## Ti6RuTeSe (P-6)
revTPSS results
density of states within about 0.2 eV of the Fermi energy: 1.031 states/eV per atom

## ZrVS2Se2 (P-6m2, No. 187)
vdW-DF-cx results
density of states within about 0.2 eV of the Fermi energy: 0.460 states/eV per atom
spin polarisation in the vicinity of the Fermi level: -25.17 %
maximum local spin moment: 1.068 Bohr magnetons

## Au2CuIn (P4/mmm, No. 123)
HSE06 hybrid DFT results
density of states within about 0.2 eV of the Fermi energy: 0.229 states/eV per atom
Fermi velocity averaged over the Fermi surface: 13.60 10⁵ m/s

## Sn4C2TeSe (P-6m2, No. 187), at 6 GPa
PBEsol+D3(BJ) results
remark: doubtful
density of states within about 0.2 eV of the Fermi energy: 0.382 states/eV per atom

## ScCo2Ga4 (R-3m, No. 166)
rVV10 results
density of states within about 0.2 eV of the Fermi energy: 0.594 states/eV per atom

## MgTaAu6 (P4/mmm, No. 123), +2.4% equibiaxial strain in (100)
OFR2 results
density of states within about 0.2 eV of the Fermi energy: 0.552 states/eV per atom

## bcc titanium
DFT-LDA results
density of states within about 0.2 eV of the Fermi energy: 2.284 states/eV per atom
Fermi velocity averaged over the Fermi surface: 2.995 10⁵ m/s

## Zr2Si2CGe3 (Cmm2)
HSE06 hybrid DFT results
density of states within about 0.2 eV of the Fermi energy: 0.244 states/eV per atom